{"compound": "Mg3NiO4", "space_group": "Pm-3m", "method": "r²SCAN+U+rVV10", "mass density [g/cm³]": 4.41, "formation energy with respect to competing phases [meV/atom]": -5}
{"compound": "Zr2TaNb", "space_group": "Cmmm", "method": "r2SCAN", "volume per atom [A^3/atom]": 20.1}